Computed values

[rev-vdW-DF2 on r²SCAN+rVV10 geometries] amorphous GeS2 network, reaction S-S + HBr → S-Br + H-S of one molecule with one S-S bond, single bond picked as typical, 2.06 Å, attacked S with S/Ge neighbour counts 1/1, leaving S with S/Ge counts 1/1, angle 102° to the bond (remark: not checked against measurements; a learned potential made the glass): energy of the pre-reaction complex relative to the gas-phase molecule and the bare glass = -0.52 eV